HfTiPd2Ge4 in P4mm, No. 99, on the lattice of HfTiNi2Ge4 by MACE-MPA-0 (machine-learned potential) -> elastic constant C44 85.46 GPa, Poisson's ratio (Voigt–Reuss–Hill average) 0.327, aggregate compressional wave velocity VP 5.415 km/s, polycrystalline shear wave velocity 2.743 km/s, Debye temperature from elastic constants 367.0 K
Os4FeGa5 in P4/mmm, No. 123, -1.6% biaxial strain in the (110) plane by DFT-PBEsol -> magnetization M 0.09 μ_B/atom
Au7Cu in Fmmm, No. 69 by DFT-PBEsol -> DOS within ~0.2 eV of EF 0.278 states/eV per atom, G_VRH 23.82 GPa, Hill-averaged Young's modulus 68.33 GPa, Poisson's ratio (Voigt–Reuss–Hill average) 0.434, aggregate compressional wave velocity VP 3.349 km/s, polycrystalline shear wave velocity 1.143 km/s
AgI3 in R-3m, No. 166, at 1.5 GPa by DFT-HSE06 -> calculated minimum direct band gap 0.884 eV
Ba4Sr6PdPt in Pmmm by BEEF-vdW -> DOS within ~0.4 eV of EF 1.027 states/eV per atom
Fe3Co3Pt2 in Pmm2, No. 25 by DFT-PBEsol -> atomic volume 12.0 Å³/atom
TiNbMo6 in P4/mmm, No. 123 by MACE-MPA-0 (machine-learned potential) -> G_VRH 95.26 GPa, Hill-averaged Young's modulus 255.3 GPa, elastic constant C11 383.0 GPa, elastic constant C12 251.9 GPa, elastic constant C13 162.3 GPa, elastic constant C33 478.5 GPa
SrMnSO6 in P312, No. 149 by DFT-HSE06 -> Debye temperature from elastic constants 581.3 K
Sc3Ti5N8 in R-3m by MACE-MPA-0 (machine-learned potential) -> atomic volume 10.2 Å³/atom
MgHg2ZnSe4 in R3m, No. 160 by DFT-HSE06 -> calculated minimum direct band gap 0.980 eV
ZrTeFI in R3m, No. 160, R3m order with 40% unlike pairs by HSE06+D3 -> atomic volume 25.3 Å³/atom
ZrPtSi in Pnma, No. 62, +2.4% uniaxial strain along [100] by r2SCAN+SOC -> strain energy per atom 6.492 meV atom⁻¹, applied uniaxial stress (σ > 0 for tension) 5.212 GPa
HfTiVTe6 in P3m1, No. 156 by DFT (LDA) -> DOS within ~0.2 eV of EF 0.582 states/eV per atom, spin polarisation near the Fermi level 32.61 %, maximum local spin moment 1.187 μB
Y4AlIn3O12 in P-1 by GW (G₀W₀@r2SCAN) -> calculated minimum direct band gap 4.989 eV
Nb3ZnIn2 in P4/mmm, No. 123 by SG4 (remark: doubtful) -> DOS within ~0.2 eV of EF 0.380 states/eV per atom
Fe3Pd5 in Cmmm, no spin by LAK -> DOS within ~0.4 eV of EF 1.792 states/eV per atom